Si(100)-(2×1):H with one H per dimer Si atom, recoil ejection of Si from the surface, kick along the outward normal to the Si atom, which has 4 Si-Si bonds to the surface and lies 2.61 Å below the highest atom, 1.18 nm² cell at 0 K, one trajectory after a recoil of 12.36 eV / r2SCAN molecular dynamics / magnetisation integrated within the Si's atomic spheres at t = 55.06 fs: 0.00 μ_B / magnetisation integrated within the Si's atomic spheres at t = 67.73 fs: 0.00 μ_B / magnetisation integrated within the Si's atomic spheres at t = 83.13 fs: 0.33 μ_B / magnetisation integrated within the Si's atomic spheres at t = 105.13 fs: 0.47 μ_B / magnetisation integrated within the Si's atomic spheres at t = 140.33 fs: 0.53 μ_B